DFT results

Ti₃NbC₂N₂ (space group R3m), uniaxial strain ε = -4.5% along [112̄0] | r2SCAN | average transverse strain 1.108 %